Calculated properties

BiAlO3(11-20) [R3c]/Ge2ON2(110) [Cmc21] interface | r2SCAN+rVV10 | work of separation 1.73 J m⁻² | shortest distance across the interface 1.75 Å | dipole-induced potential shift at the interface -0.796 eV
Cu(111) [Fm-3m] on top of CaB2O4(101) [Pbcn] | r2SCAN+rVV10 with HSE06 band edges (remark: this method failed a lab check: a barrier's change between two metals on one substrate) | electron injection barrier 2.83 eV | hole injection barrier 4.39 eV
GaAs(110) [F-43m] covered by RuAs2(010) [Pnnm] | r2SCAN+rVV10 with HSE06 band edges | VBO (RuAs2 − GaAs) -0.768 eV | CBO (RuAs2 − GaAs) -1.08 eV
PtTeS on PtTeSe | r2SCAN+rVV10 | binding energy per unit area 15.6 meV/Å^2 | vdW gap width 3.20 Å | interface dipole (ID) 0.201 eV